Within r2SCAN+rVV10, one H2 molecule in amorphous Si4O5N2 (at one cell's lowest site, centred 2.85 Å from the nearest atom of the undisturbed glass, closest contact H to O 2.72 Å) (remark: not checked against measurements; a learned potential made the glass) is found to have a gas insertion energy E_ins (w.r.t. the free gas, negative for binding) of -0.12 eV and a change in zero-point energy on dissolution of 0.06 eV.